DFT results

Ta substituting for C in 3C-silicon carbide (charge state +3, Ta relaxed off-center, resembling an interstitial–vacancy pair) was studied in PBEsol, where its length of each of the 3 shortest Ta–C contacts, counting neighbors of Ta and of its unrelaxed position equals 2.11 Å, its spring constant for stretching between tantalum and each of the 3 closest carbon atoms adjacent to it or to its initial position equals 11.8 eV/Å², its length of each of the 3 shortest Ta–Si contacts, counting neighbors of Ta and of its unrelaxed position equals 2.34 Å, its spring constant for stretching between tantalum and each of the 3 closest silicon atoms adjacent to it or to its initial position equals 17.6 eV/Å², its distance r(Ta–Si) to the 4th nearest Si (counting atoms neighbouring Ta or its site before relaxation) equals 3.14 Å and its radial force constant for the 4th shortest Ta–Si contact (counting Si atoms neighbouring Ta or its unrelaxed site) equals -0.1 eV/Å².